Computed values

* TaNb2W2Mo (Amm2), (010) surface, 9.0 Å film: DFT-PBEsol electronic DOS in a window of about ±0.2 eV centered on the Fermi energy 0.869 states/eV per atom
* Al2Se5 (C2/m), sheet, 1 layer: HSE06+D3 electron effective mass 0.30 m_0
* ordered MoP0.75As1.25 (Cm): rev-vdW-DF2 electronic DOS in a window of about ±0.4 eV centered on the Fermi energy 0.356 states/eV per atom
* CaMg3Nb2N6 (P1): TPSS average volume per atom 13 A^3/atom
* (010)-oriented CaYIr2Ga surface (Imm2), slab thickness = 8.6 Å: DFT-r2SCAN electron work function 3.5 eV
* Fe4PtPd3 (Pmma): DFT-PBEsol lattice parameter a 8.647 Å, cell length b 5.362 Å, lattice parameter c 4.574 Å
* Ta3GeN (Cmcm): DFT-PBEsol electronic DOS in a window of about ±0.4 eV centered on the Fermi energy 0.436 states/eV per atom
* YbPdPb (P-62m), zirconium incorporated on the ytterbium sublattice (ZrYb), substitution level 1/9: DFT-r2SCAN (remark: doubtful) energy of substitution 0.8 eV
* Mg2CdZn2Se5 (I-4m2), neutral vacant magnesium site (VMg), 30-atom cell, μi = μi(pure element): DFT-PBEsol energy of formation 4.9 eV
* (0001)-oriented MgMn2F6 surface (R-3), slab thickness = 10.1 Å: DFT-HSE06 magnetic moment 1.1 μ_B/atom
* ordered Sn0.25Si0.75 (P-4m2), neutral vacant silicon site (VSi) (next to 2 Si and 2 Sn), Si-rich environment, 32 atoms per supercell: PET-OMat-S (machine-learned potential) energy of formation 1.8 eV
* (0001)-oriented CrAl3 surface (P6_3/mmc), slab thickness = 6.8 Å: DFT-PBEsol surface energy σ 1.2 J/m^2
* CaCuPtGe2 (I-4m2), neutral vacant calcium site (VCa), 25-atom host supercell: DFT-r2SCAN electronic DOS in a window of about ±0.4 eV centered on the Fermi energy 0.435 states/eV per atom
* Cs2Sn2O3 (R-3m): SevenNet-0 (machine-learned potential) formation energy from the elements -1.4 eV atom⁻¹
* Ca3Pd2Au (Cmmm), neutral vacant gold site (VAu), 24-atom host supercell: DFT-PBEsol electronic DOS in a window of about ±0.4 eV centered on the Fermi energy 0.384 states/eV per atom
* CsAcS2 (R3m), neutral actinium on the cesium site (AcCs), 28-atom host supercell: DFT-PBEsol (remark: doubtful: the moment doesn't fit the electron count, so bands are partly filled on this k-mesh) net spin magnetisation per cell 1.25 μB, max. atomic spin moment ms 0.178 μB
* PtPd5As (P4/mmm), Si substituting for As, 1 in 4: SOGGA electronic DOS in a window of about ±0.4 eV centered on the Fermi energy 0.874 states/eV per atom
* Sr3Ta2TiO9 (P-3m1): DFT-PBEsol elastic stiffness c33 288.7 GPa, elastic stiffness c44 120.2 GPa, isotropic Poisson ratio (VRH) 0.278
* BaGa5 (P6/mmm), (10-10) surface, 7.9 Å film: DFT-r2SCAN (remark: doubtful) electronic DOS in a window of about ±0.2 eV centered on the Fermi energy 0.275 states/eV per atom
* (100)-oriented NbNi2Si2 surface (I4/mmm), slab thickness = 7.2 Å: DFT-HSE06 calculated energy band gap 0.0 eV
* (010)-oriented Sn2Se3 surface (Pnma), slab thickness = 8.0 Å: DFT-PBEsol (remark: doubtful: the cells may differ in a second way, such as a distortion that only some of them made, so their differences needn't come from the stated change) calculated smallest direct gap 1.220 eV
* (110)-oriented Rb2Ni3S4 surface (Fmmm), slab thickness = 7.5 Å: HISS magnetic moment 0.1 μ_B/atom
* RbIn4 (I4/mmm), neutral vacant indium site (VIn) (4-fold site), In-rich environment, 25 atoms per supercell: DFT-HSE06 (remark: doubtful: it includes the strain energy of another functional's geometry) energy of formation 1.0 eV
* Ta2Mo4RuIr (Pmmm): PET-OMat-S (machine-learned potential) bulk modulus B0 245 GPa
* Cu4In5Sn3 (I-42m): BEEF-vdW (remark: doubtful: it includes the strain energy of another functional's geometry) formation energy from the elements 0.0 eV atom⁻¹
* Heusler HfNi2Sn, niobium incorporated on the hafnium sublattice (NbHf), substitution level 1/8: r2SCAN+SOC electronic DOS in a window of about ±0.4 eV centered on the Fermi energy 0.480 states/eV per atom
* ZnTe (P6422), (11-20) surface, 9.2 Å film: DFT-HSE06 calculated smallest direct gap 1.341 eV; vs measured: bulk ZnTe (sphalerite, F-43m): band gap = 2.25 eV (at Γ)
* ordered V2Al2.5Ga0.5 (P-1): DFT-r2SCAN density 4.737 g/cm^3, average nearest-neighbor distance 2.600 Å, lattice parameter a 4.884 Å, cell length b 4.921 Å, lattice parameter c 6.765 Å, mean bond length at the Al site for 12-fold coordination 2.759 Å
* Ti5NbC3 (C2/m), silver incorporated on the titanium sublattice (AgTi) (site 2 of 4), substitution level 1/20: DFT-HSE06 energy of substitution 3.6 eV
* Ni6Ge2Si (P-62m), copper incorporated on the nickel sublattice (CuNi) (13-fold site), substitution level 1/18: DFT-PBEsol electronic DOS in a window of about ±0.4 eV centered on the Fermi energy 0.331 states/eV per atom
* In4Nb2VPO16 (Imm2): DFT-r2SCAN E_mix (ref. In2NbVO8 and In2NbPO8, both Amm2) 3.780 meV per atom
* Ga2SiSe (I-42d), (110) surface, 4.0 Å film: DFT-PBEsol surface energy σ 0.6 J/m^2